* Nb5C2N3 (Immm, no. 71), -1.2% biaxial strain in the (001) plane: PET-OMAD-S (machine-learned potential) atomic volume 11 Å³ per atom